Calculated properties

Within r2SCAN+rVV10 on rev-vdW-DF2 geometries, an ordered monolayer of the phosphonic acid C6H7O3P (R-PO(OH)2 → RPO3* + H2, R = phenyl) on pristine Co(0001) (1-molecule cell, 3.17 molecules/nm²) (remark: not checked against measurements) is found to have an energy change per molecule on reaction of the gas with the uncoated surface (negative if energy is released) of -1.79 eV and a substrate work function before coating of 5.10 eV. Within BEEF-vdW on rev-vdW-DF2 geometries, an ordered monolayer of the phosphonic acid C10H6F17O3P (R-PO(OH)2 → RPO3* + H2, R = 1H,1H,2H,2H-perfluorodecyl) on bare W(110) (2.36 molecules per nm², 1 per cell) (remark: not checked against measurements) is found to have an energy change per molecule on reaction of the gas with the uncoated surface (negative if energy is released) of -3.71 eV and a substrate work function before coating of 5.05 eV.